Simulation summary

r²SCAN run on HfTiC in Pmmn, orthorhombic finished: intraband plasma frequency = 3.42 eV, Fermi velocity v_F (rms) = 3.44 ×10⁵ m/s, ρ_0 × λ = 16.1 ×10⁻¹⁶ Ω m², minimum plasma frequency = 2.49 eV, plasma frequency along the direction where it is highest = 4.02 eV, resistivity–mean free path product along the best axis = 12.4 ×10⁻¹⁶ Ω m²
r²SCAN run on Mg3Au2 in I4/mmm, tetragonal finished: intraband plasma frequency = 7.68 eV, Fermi velocity v_F (rms) = 12.4 ×10⁵ m/s, ρ_0 × λ = 10.8 ×10⁻¹⁶ Ω m², minimum plasma frequency = 7.44 eV, plasma frequency along the direction where it is highest = 7.80 eV, resistivity–mean free path product along the best axis = 10.5 ×10⁻¹⁶ Ω m²